Calculated properties

TaV2Se4S2 in P3m1 | r2SCAN+rVV10 | average atomic basin volume of tantalum from Bader analysis: 12.6 Å³ | average atomic basin volume of vanadium from Bader analysis: 9.9 Å³ | average atomic basin volume of selenium from Bader analysis: 26.5 Å³ | average atomic basin volume of sulfur from Bader analysis: 24.6 Å³
Cs2CaCuBr5 in Cmc21 | r2SCAN+rVV10 | average atomic basin volume of cesium from Bader analysis: 37.6 Å³ | average atomic basin volume of calcium from Bader analysis: 13.8 Å³ | average atomic basin volume of copper from Bader analysis: 16.6 Å³ | average atomic basin volume of bromine from Bader analysis: 40.9 Å³
MgAu3Ga in Pmmn | r2SCAN | average atomic basin volume of magnesium from Bader analysis: 6.0 Å³ | average atomic basin volume of gold from Bader analysis: 23.5 Å³ | average atomic basin volume of gallium from Bader analysis: 14.7 Å³
Ag3CuSe2 in I4_132 | r2SCAN | average atomic basin volume of silver from Bader analysis: 19.0 Å³ | average atomic basin volume of copper from Bader analysis: 14.4 Å³ | average atomic basin volume of selenium from Bader analysis: 25.6 Å³
Tl2Sc2HfTe6 in C2/m | r2SCAN+rVV10 | average atomic basin volume of thallium from Bader analysis: 31.8 Å³ | average atomic basin volume of scandium from Bader analysis: 11.9 Å³ | average atomic basin volume of hafnium from Bader analysis: 15.1 Å³ | average atomic basin volume of tellurium from Bader analysis: 42.4 Å³
ZrFe5P3 in Pnma | r2SCAN | average atomic basin volume of zirconium from Bader analysis: 13.0 Å³ | average atomic basin volume of iron from Bader analysis: 10.4 Å³ | average atomic basin volume of phosphorus from Bader analysis: 14.9 Å³
CaSc2In2 in P4/mbm | r2SCAN | average atomic basin volume of calcium from Bader analysis: 17.0 Å³ | average atomic basin volume of scandium from Bader analysis: 14.6 Å³ | average atomic basin volume of indium from Bader analysis: 39.8 Å³
Mn2TiSnO6 in R3 | r2SCAN+U | average atomic basin volume of manganese from Bader analysis: 10.2 Å³ | average atomic basin volume of titanium from Bader analysis: 6.9 Å³ | average atomic basin volume of tin from Bader analysis: 9.8 Å³ | average atomic basin volume of oxygen from Bader analysis: 12.5 Å³
Ca2PuIr2 in Immm | r2SCAN | average atomic basin volume of calcium from Bader analysis: 14.2 Å³ | average atomic basin volume of plutonium from Bader analysis: 24.8 Å³ | average atomic basin volume of iridium from Bader analysis: 31.7 Å³
β-KSiH3 in Pnma | r2SCAN | average atomic basin volume of potassium from Bader analysis: 21.5 Å³ | average atomic basin volume of silicon from Bader analysis: 20.6 Å³ | average atomic basin volume of hydrogen from Bader analysis: 12.6 Å³
Fe2Mo3O12 in P-1 | r2SCAN+U | average atomic basin volume of iron from Bader analysis: 7.6 Å³ | average atomic basin volume of molybdenum from Bader analysis: 10.4 Å³ | average atomic basin volume of oxygen from Bader analysis: 16.0 Å³
CaICl2 in P-1 | r2SCAN+rVV10 | average atomic basin volume of calcium from Bader analysis: 13.2 Å³ | average atomic basin volume of iodine from Bader analysis: 49.0 Å³ | average atomic basin volume of chlorine from Bader analysis: 34.6 Å³
Au3SnBi2 in Cmcm | r2SCAN+rVV10 | average atomic basin volume of gold from Bader analysis: 23.5 Å³ | average atomic basin volume of tin from Bader analysis: 21.9 Å³ | average atomic basin volume of bismuth from Bader analysis: 26.9 Å³
SrCuSi2 in Pnma | r2SCAN | average atomic basin volume of strontium from Bader analysis: 18.3 Å³ | average atomic basin volume of copper from Bader analysis: 16.4 Å³ | average atomic basin volume of silicon from Bader analysis: 21.8 Å³
MoNi15Al4 in P4/mmm | r2SCAN | average atomic basin volume of molybdenum from Bader analysis: 12.5 Å³ | average atomic basin volume of nickel from Bader analysis: 12.6 Å³ | average atomic basin volume of aluminum from Bader analysis: 5.1 Å³
Y3Cu2Au in P4/mmm | r2SCAN | average atomic basin volume of yttrium from Bader analysis: 16.4 Å³ | average atomic basin volume of copper from Bader analysis: 25.1 Å³ | average atomic basin volume of gold from Bader analysis: 30.0 Å³
Ca2AlSbO6 in P2_1/c | r2SCAN | average atomic basin volume of calcium from Bader analysis: 11.1 Å³ | average atomic basin volume of aluminum from Bader analysis: 3.2 Å³ | average atomic basin volume of antimony from Bader analysis: 8.5 Å³ | average atomic basin volume of oxygen from Bader analysis: 12.7 Å³
Zr4RhIr2 in R-3m | r2SCAN | average atomic basin volume of zirconium from Bader analysis: 14.5 Å³ | average atomic basin volume of rhodium from Bader analysis: 20.1 Å³ | average atomic basin volume of iridium from Bader analysis: 29.3 Å³
Ba2Ag2Ga in C2/m | r2SCAN | average atomic basin volume of barium from Bader analysis: 31.9 Å³ | average atomic basin volume of silver from Bader analysis: 34.3 Å³ | average atomic basin volume of gallium from Bader analysis: 29.8 Å³
TaVI6 in P-31m | r2SCAN+U+rVV10 | average atomic basin volume of tantalum from Bader analysis: 15.1 Å³ | average atomic basin volume of vanadium from Bader analysis: 12.4 Å³ | average atomic basin volume of iodine from Bader analysis: 43.5 Å³
VRhPtZn in P4mm | r2SCAN | average atomic basin volume of vanadium from Bader analysis: 9.3 Å³ | average atomic basin volume of rhodium from Bader analysis: 16.7 Å³ | average atomic basin volume of platinum from Bader analysis: 18.6 Å³ | average atomic basin volume of zinc from Bader analysis: 10.8 Å³
beta-metaboric acid | r2SCAN+rVV10 | average atomic basin volume of hydrogen from Bader analysis: 1.4 Å³ | average atomic basin volume of boron from Bader analysis: 1.4 Å³ | average atomic basin volume of oxygen from Bader analysis: 15.3 Å³
La4MgNi in F-43m | r2SCAN | average atomic basin volume of lanthanum from Bader analysis: 31.4 Å³ | average atomic basin volume of magnesium from Bader analysis: 29.1 Å³ | average atomic basin volume of nickel from Bader analysis: 26.1 Å³
Ba2Pd2Ag15 in R-3m | r2SCAN | average atomic basin volume of barium from Bader analysis: 26.0 Å³ | average atomic basin volume of palladium from Bader analysis: 19.6 Å³ | average atomic basin volume of silver from Bader analysis: 19.5 Å³
Zr3NiRh2Ga3 in P-62m | r2SCAN | average atomic basin volume of zirconium from Bader analysis: 13.7 Å³ | average atomic basin volume of nickel from Bader analysis: 15.2 Å³ | average atomic basin volume of rhodium from Bader analysis: 21.5 Å³ | average atomic basin volume of gallium from Bader analysis: 16.3 Å³
LiFeP in P4/nmm | r2SCAN | average atomic basin volume of lithium from Bader analysis: 3.6 Å³ | average atomic basin volume of iron from Bader analysis: 11.7 Å³ | average atomic basin volume of phosphorus from Bader analysis: 26.6 Å³
Sr2PdH6 in I4/mmm | r2SCAN | average atomic basin volume of strontium from Bader analysis: 17.8 Å³ | average atomic basin volume of palladium from Bader analysis: 19.2 Å³ | average atomic basin volume of hydrogen from Bader analysis: 8.3 Å³
ThCN in C2/m | r2SCAN | average atomic basin volume of thorium from Bader analysis: 19.6 Å³ | average atomic basin volume of carbon from Bader analysis: 16.0 Å³ | average atomic basin volume of nitrogen from Bader analysis: 15.2 Å³
Sc4W2Zn3C3 in C2/c | r2SCAN | average atomic basin volume of scandium from Bader analysis: 10.8 Å³ | average atomic basin volume of tungsten from Bader analysis: 16.6 Å³ | average atomic basin volume of zinc from Bader analysis: 22.1 Å³ | average atomic basin volume of carbon from Bader analysis: 13.4 Å³
NiRuIr3 in P2_1/m | r2SCAN | average atomic basin volume of nickel from Bader analysis: 9.7 Å³ | average atomic basin volume of ruthenium from Bader analysis: 12.8 Å³ | average atomic basin volume of iridium from Bader analysis: 14.9 Å³
Ba2Zn3Al2 in C2/m | r2SCAN | average atomic basin volume of barium from Bader analysis: 28.2 Å³ | average atomic basin volume of zinc from Bader analysis: 24.2 Å³ | average atomic basin volume of aluminum from Bader analysis: 23.1 Å³
BaLaSb2S6 in P2_1/c | r2SCAN+rVV10 | average atomic basin volume of barium from Bader analysis: 26.1 Å³ | average atomic basin volume of lanthanum from Bader analysis: 20.2 Å³ | average atomic basin volume of antimony from Bader analysis: 22.9 Å³ | average atomic basin volume of sulfur from Bader analysis: 27.3 Å³